Calculated properties

We ran DFT (r2SCAN) on Rb3K3TeS2Se3 (R3, No. 146) (uniaxially strained by +1.5% along [1-100]) and found that its strain energy Es is 0.529 meV/atom and its uniaxial stress σ (positive in tension) is 0.309 GPa.
We ran MS1 on Mg3ZnO4 (Cmmm) (+3.6% biaxial strain in the (001) plane, other dimensions held) and found that its strain energy Es is 29.45 meV/atom and its average in-plane normal stress (+ tensile, − compressive) is 12.74 GPa.
We ran DFT-PBEsol on chalcopyrite ZnSiP2 (I-42d) (-3% uniaxial strain along [110], other dimensions held) and found that its strain energy Es is 9.614 meV/atom and its uniaxial stress σ (positive in tension) is -5.615 GPa.
When CaCu2SiS4 (I-42m, No. 121) (uniaxially strained by +1.6% along [100]) is calculated with DFT (LDA), the strain energy Es is 0.668 meV/atom and the uniaxial stress σ (positive in tension) is 0.723 GPa.
We ran DFT (r2SCAN) on BaSr3SbBr5 (Imm2, No. 44) ((010) plane strained biaxially by -2.4%) and found that its strain energy Es is 7.474 meV/atom and its average in-plane normal stress (+ tensile, − compressive) is -1.362 GPa.
When SnSi7 (I-42m) (-3% biaxial strain in the (001) plane) is calculated with DFT (r2SCAN), the strain energy Es is 21.03 meV/atom and the average in-plane normal stress (+ tensile, − compressive) is -5.382 GPa.
We ran DFT (LDA) on Hg3Zn2Te5 (I-4m2) (+1.2% uniaxial strain along [001]) and found that its strain energy Es is 0.441 meV/atom and its uniaxial stress σ (positive in tension) is 0.376 GPa.
When hexagonal Al4SiC4 ((0001) plane strained biaxially by -0.75%) is calculated with DFT-PBEsol, the strain energy Es is 1.882 meV/atom and the average in-plane normal stress (+ tensile, − compressive) is -3.639 GPa.
We ran TM on CdBe3S3Se (Pmm2, No. 25) (uniaxially strained by +1.5% along [100]) and found that its strain energy Es is 1.317 meV/atom and its uniaxial stress σ (positive in tension) is 1.719 GPa.
We ran SCAN on MgPb2SnS4 (P2/m, No. 10) (uniaxial [100] strain of +2.4%, laterally clamped) and found that its strain energy Es is 3.896 meV/atom and its uniaxial stress σ (positive in tension) is 2.243 GPa.
We ran PET-OMAD-S (machine-learned potential) on tantalum pentoxide (Pmmn, No. 59) ((100) plane strained biaxially by +0.8%) (remark: doubtful) and found that its strain energy Es is 2.192 meV/atom and its average in-plane normal stress (+ tensile, − compressive) is 2.966 GPa.
When InGa3P3As (R3m) (-1% biaxial strain in the (0001) plane) is calculated with DFT (r2SCAN), the strain energy Es is 2.424 meV/atom and the average in-plane normal stress (+ tensile, − compressive) is -1.778 GPa.